Computed values

Within DFT-r2SCAN, GaLiKCsF₆ in P4/nmm is found to have a formation enthalpy of -3.08 eV atom⁻¹.
Within DFT-r2SCAN, SrPd2Ga2 in I4/mmm is found to have an integrated solar absorptance A_sol of an optically flat surface of 29 %, a Q_LSP (−ε′/ε″) at 633 nm of 1.10, a reflectance at 633 nm of 71 %, a visible light transmittance of a film 10 nm thick of 46 %, a variation of reflectance R with polarisation at 633 nm of 12 points and a ratio of the second-largest to the largest principal plasma energy of 0.97.